- GaLiO2 (space group Pna21): MACE-MPA-0+D3(BJ) (machine-learned potential) energy of formation -2.23 eV per atom
- rocksalt ScN: DFT (LDA) (remark: doubtful: it includes the strain energy of another functional's geometry) energy of formation -2.33 eV per atom [expt.: formation enthalpy -75 kcal/mol (298 K)]
- MnCdTe2 (space group P312): SevenNet-l3i5 (machine-learned potential) (remark: not the ground state) energy of formation -0.19 eV per atom
- SnNiAs2 (space group R3m): optB88-vdW (remark: doubtful: it includes the strain energy of another functional's geometry) energy of formation -0.01 eV per atom
- Mg4SeTe3 (space group P3m1): DFT-PBE energy of formation -0.96 eV per atom
- Bi2La (space group Cmce): PET-MAD-S 1.6 (machine-learned potential) energy of formation -0.87 eV per atom
- CrVO4-type InPO4 (space group Cmcm): DFT-PBEsol energy of formation -2.12 eV per atom
- Zn8CdMgSe10 (space group Pm): DFT (LDA) (remark: doubtful: it includes the strain energy of another functional's geometry) energy of formation -0.69 eV per atom
- Ga3Zr (space group I4/mmm): DFT-PBE energy of formation -0.50 eV per atom
- Sn3TiS4TeSe3 (space group Cm): DFT-PBEsol energy of formation -0.52 eV per atom
- Al3GaMg6O12 (space group Cm): r2SCAN+D3(BJ)-ATM (remark: doubtful: it includes the strain energy of another functional's geometry) energy of formation -2.87 eV per atom
- In2Ga3As4Sb (space group Cm): PET-OMAD-S (machine-learned potential) energy of formation -0.22 eV per atom
- GaInN2 (space group Pmc21): MACE-MPA-0 (machine-learned potential) energy of formation -0.23 eV per atom
- SnGe2Si9 (space group Cm): DFT-r2SCAN energy of formation 0.05 eV per atom
- BiSbNb2Cl16 (space group C2): PBE+D3(BJ) energy of formation -1.24 eV per atom
- As4SeS5, sheet: DFT-r2SCAN (remark: doubtful: it includes the strain energy of another functional's geometry) energy of formation -0.15 eV per atom
- Ta3W3B2P2 (space group Amm2): DFT (LDA) (remark: doubtful: it includes the strain energy of another functional's geometry) energy of formation -0.46 eV per atom
- Sn2Cu3Ag3 (space group Pm): PBE+rVV10L (remark: doubtful: it includes the strain energy of another functional's geometry) energy of formation 0.02 eV per atom
- SrHfCd4Sb4 (space group P2/m): DFT-PBE (remark: doubtful: it includes the strain energy of another functional's geometry) energy of formation -0.20 eV per atom
- 2H-SnS2 (space group P-3m1), sheet, 1 layer: TPSS (remark: doubtful: it includes the strain energy of another functional's geometry) energy of formation -0.44 eV per atom
- PbGeO3 (space group Cm): SevenNet-l3i5 (machine-learned potential) energy of formation -1.28 eV per atom
- MnBi2Se2Te2 (space group R-3m), sheet, 1 layer: SevenNet-l3i5+D3(BJ) (machine-learned potential) energy of formation -0.28 eV per atom
- NbZrN2 (space group P-6m2): DFT-PBEsol energy of formation -1.62 eV per atom
- TiGeSi (space group C2/c): PET-MAD-S 1.6 (machine-learned potential) energy of formation -0.44 eV per atom